Simulation summary

U3ReO12 in Im-3m by PBEsol+U (remark: doubtful) -> density of states within about 0.4 eV of the Fermi level 0.291 states/eV per atom, spin polarisation near the Fermi level 69.81 %
tetragonal Nb5Ge3, biaxially strained by +1% in the (100) plane, cell otherwise fixed by DFT-PBEsol -> density of states within about 0.4 eV of the Fermi level 0.459 states/eV per atom, energy relative to the unstrained cell 4.703 meV/atom, mean in-plane stress, positive in tension 4.459 GPa
Hf4Zn2Cd5 in P2/m, same cell size and shape as Hf4Zn2In5 by DFT-PBEsol -> density of states within about 0.4 eV of the Fermi level 0.799 states/eV per atom
HfZr5C6 in C2/m by rMS-RPBEl -> density of states within about 0.4 eV of the Fermi level 0.149 states/eV per atom
Ru4CoPtAl6 in P4/mmm, (001) plane strained biaxially by -0.5% by AM05 -> density of states within about 0.4 eV of the Fermi level 0.602 states/eV per atom
W2Cu5Pt7Au2 in I-42m, same cell size and shape as W2Cu5Pt7Ni2 by DFT (r2SCAN) -> density of states within about 0.4 eV of the Fermi level 0.574 states/eV per atom
Nb2RuAg3 in P63/mmc by WC -> density of states within about 0.4 eV of the Fermi level 1.051 states/eV per atom
SnSi4C in P3m1, (0001) plane strained biaxially by -3% by rev-vdW-DF2 -> density of states within about 0.4 eV of the Fermi level 0.264 states/eV per atom, energy relative to the unstrained cell 14.97 meV/atom, mean in-plane stress, positive in tension -2.948 GPa
Sc8AsP5Te2 in Immm by hybrid DFT (HSE06) -> density of states within about 0.4 eV of the Fermi level 0.226 states/eV per atom
Mo4Ru6CoNi in Cm by HISS -> density of states within about 0.4 eV of the Fermi level 0.679 states/eV per atom
VSe5 in Cmcm, FM ordering by r²SCAN-L (remark: doubtful) -> density of states within about 0.4 eV of the Fermi level 0.181 states/eV per atom
Ba5V5O14 in P-3m1, under an applied pressure of 8 GPa by DFT-PBEsol -> density of states within about 0.4 eV of the Fermi level 0.385 states/eV per atom, spin polarisation near the Fermi level 45.29 %, largest spin moment on one atom 1.517 μB